Crystal	Symmetry	System	Theory	Remark	Result
Sc$_5$As$_4$Se	I4/m	neutral vacancy on the scandium sublattice (VSc) (next to 4 As and 2 Se), 30-atom simulation cell	DFT-HSE06	-	N(E) within ~0.4 eV of E$_F$ 0.085 states/eV per atom
ScTeSe	Cmcm	substitutional phosphorus impurity at the tellurium site (PTe), 12.5% P substitution	DFT-r2SCAN	-	N(E) within ~0.4 eV of E$_F$ 0.188 states/eV per atom
AgEuP	P6$_3$/mmc	substitutional bismuth impurity at the phosphorus site (BiP), site fraction 1/8	DFT-r2SCAN	-	N(E) within ~0.4 eV of E$_F$ 1.890 states/eV per atom; electron spin polarization in an energy window around E$_F$ 99.01 %; net spin magnetisation per cell 56 μ_B; maximum site-projected spin moment 6.911 μ_B
Ta4NbMoC3	P3m1	-	OFR2	-	N(E) within ~0.4 eV of E$_F$ 0.342 states/eV per atom
ZrTa2AlC2	P63/mmc	-	DFT-r2SCAN	-	N(E) within ~0.4 eV of E$_F$ 0.268 states/eV per atom
Ag$_8$As	I4/mmm	substitutional platinum impurity at the silver site (PtAg) (next to 11 Ag and 1 As), site fraction 1/24	r2SCAN+SOC	-	N(E) within ~0.4 eV of E$_F$ 0.288 states/eV per atom
Ti2ZnN	P63/mmc	Au substituting for Ti, 25% Au	DFT-PBEsol	-	N(E) within ~0.4 eV of E$_F$ 0.385 states/eV per atom
Mo$_4$NbSSe$_9$	-	free-standing 2D crystal	GFN1-xTB (tight binding)	-	N(E) within ~0.4 eV of E$_F$ 0.686 states/eV per atom
Zn$_3$Pd$_2$Sc	P6/mmm	substitutional platinum impurity at the palladium site (PtPd), 25% Pt substitution	vdW-DF3-opt2	-	N(E) within ~0.4 eV of E$_F$ 0.536 states/eV per atom
Zr2Pt2Se7Te	P3m1	Sc substituting for Zr (site 1 of 2), 1 in 6	r2SCAN+D3(BJ)	-	N(E) within ~0.4 eV of E$_F$ 0.144 states/eV per atom
Sc2Fe4SiGeC2	Amm2	-	DFT-PBEsol	-	N(E) within ~0.4 eV of E$_F$ 0.870 states/eV per atom; shear modulus (VRH average) 79.63 GPa; Young's modulus E in the Hill approximation 210.4 GPa; highest zone-center phonon frequency of the computed cell 970.0 cm^-1; mixing enthalpy with respect to Cmcm ScFe$_2$SiC and Cmcm ScFe$_2$GeC 0.234 meV per atom; isotropic Poisson ratio (VRH) 0.321
Ru3Ir	P-6m2	Au substituting for Ru (next to 3 Ir and 9 Ru), 1 in 27	DFT-r2SCAN	-	N(E) within ~0.4 eV of E$_F$ 0.837 states/eV per atom
Ag$_6$Ni$_5$Co$_3$Ru$_2$	P1	-	DFT-HSE06	-	N(E) within ~0.4 eV of E$_F$ 0.311 states/eV per atom; electron spin polarization in an energy window around E$_F$ -24.28 %; maximum site-projected spin moment 2.233 μ_B
Al$_2$Fe$_5$Si	Fmmm	-	DFT-PBEsol	-	N(E) within ~0.4 eV of E$_F$ 0.759 states/eV per atom; maximum site-projected spin moment 2.104 μ_B
ordered InGaS$_{0.5}$Te$_{2.5}$	Cm	neutral sulfur-on-tellurium antisite (STe) (next to 1 Ga and 2 In), 30-atom simulation cell	DFT-PBEsol	-	N(E) within ~0.4 eV of E$_F$ 0.099 states/eV per atom
Cu2MnGaSe4	I-42m	neutral Ga-on-Mn antisite, 32-atom cell	r2SCAN+rVV10	-	N(E) within ~0.4 eV of E$_F$ 0.387 states/eV per atom; electron spin polarization in an energy window around E$_F$ 45.38 %; net spin magnetisation per cell 12.04 μ_B; maximum site-projected spin moment 4.265 μ_B
Ru$_3$PuC	Pm$\bar{3}$m	-	vdW-DF2	-	N(E) within ~0.4 eV of E$_F$ 1.282 states/eV per atom; electron spin polarization in an energy window around E$_F$ 65.31 %; maximum site-projected spin moment 4.404 μ_B
ordered Ga$_{2.5}$Al$_{1.5}$N$_3$P	Cm	-	HSE12s	-	N(E) within ~0.4 eV of E$_F$ 0.006 states/eV per atom
Ir3Se2Te4	C2/m	-	HSEsol	-	N(E) within ~0.4 eV of E$_F$ 0.144 states/eV per atom
GeSi$_{12}$C	R3m	substitutional indium impurity at the germanium site (InGe), site fraction 1/4	TM	-	N(E) within ~0.4 eV of E$_F$ 0.089 states/eV per atom
Y8P3Se4S	R-3m	Sc substituting for Y (next to 2 P, 1 S and 3 Se), 1 in 16	r2SCAN+SOC	-	N(E) within ~0.4 eV of E$_F$ 0.343 states/eV per atom
ZnAu	P2$_1$3	neutral hydrogen interstitial defect ($\mathrm{H_{i}}$), 32-atom simulation cell	vdW-DF3-opt1	-	N(E) within ~0.4 eV of E$_F$ 0.208 states/eV per atom
Ru3CoAl4	P4/mmm	Pt substituting for Co, 1 in 4	DFT (LDA)	-	N(E) within ~0.4 eV of E$_F$ 0.663 states/eV per atom
rock-salt InAs	Fm-3m	Ni substituting for In, 1 in 16	r2SCAN+rVV10	-	N(E) within ~0.4 eV of E$_F$ 0.470 states/eV per atom
HgCs	P$\bar{1}$	-	r2SCAN+SOC	-	N(E) within ~0.4 eV of E$_F$ 0.702 states/eV per atom
CuAu$_2$	P$\bar{6}$2m	neutral nitrogen interstitial defect ($\mathrm{N_{i}}$), 27-atom simulation cell	r2SCAN-L	-	N(E) within ~0.4 eV of E$_F$ 0.304 states/eV per atom
NiHfY	P4/nmm	-	BEEF-vdW	-	N(E) within ~0.4 eV of E$_F$ 0.917 states/eV per atom
Ru9Ir5	P3m1	-	AM05	-	N(E) within ~0.4 eV of E$_F$ 0.884 states/eV per atom
B1 scandium monoselenide	-	substitutional rhenium impurity at the scandium site (ReSc), 25% Re substitution	DFT-PBEsol	-	N(E) within ~0.4 eV of E$_F$ 0.559 states/eV per atom
B2 ruthenium aluminide	-	-	vdW-DF3-opt1	-	N(E) within ~0.4 eV of E$_F$ 0.772 states/eV per atom
ordered HfS$_{0.75}$SeTe$_{0.25}$	P3m1	substitutional zirconium impurity at the hafnium site (ZrHf) (site 2 of 4), 6.25% Zr substitution	DFT-r2SCAN	doubtful: the k-mesh, or the interpolation on it, may be too coarse	N(E) within ~0.4 eV of E$_F$ 0.148 states/eV per atom
aluminum	P4$_1$32	-	DFT-HSE06	-	N(E) within ~0.4 eV of E$_F$ 0.344 states/eV per atom